{"formula": "Rh", "sg": "Fm-3m", "case": "Co_Rh", "xc": "RPBE", "local moment on the solute [μB]": 1.9, "change in the total moment from the defect [μB]": 2.8}
{"formula": "Mo", "sg": "Im-3m", "case": "Mn on Mo's site next to a vacancy of Mo, in the lowest form on its migration path", "xc": "RPBE", "remark": "a doubtful electronic state", "local moment on the solute [μB]": 2.8, "change in the total moment from the defect [μB]": 2.5}
{"formula": "α-Co", "case": "Ga_Co", "xc": "RPBE", "local moment on the solute [μB]": -0.1, "change in the total moment from the defect [μB]": -2.9}
{"formula": "fcc Ni", "case": "Ta_Ni", "xc": "DFT (PBEsol)", "local moment on the solute [μB]": -0.2, "change in the total moment from the defect [μB]": -5.0}
{"formula": "face-centered cubic Au", "case": "W_Au-V_Au, in the lowest form on its migration path", "xc": "DFT (PBEsol)", "local moment on the solute [μB]": 0.0, "change in the total moment from the defect [μB]": 0.0}
{"formula": "Ta", "sg": "Im-3m", "case": "Co_Ta", "xc": "r2SCAN meta-GGA", "local moment on the solute [μB]": 1.4, "change in the total moment from the defect [μB]": 0.2}
{"formula": "fcc Cu", "case": "vanadium substitutional", "xc": "RPBE", "local moment on the solute [μB]": 2.0, "change in the total moment from the defect [μB]": 2.8}
{"formula": "bcc Fe", "sg": "Im-3m", "case": "Co on Fe's site", "xc": "RPBE", "local moment on the solute [μB]": 1.7, "change in the total moment from the defect [μB]": 0.9}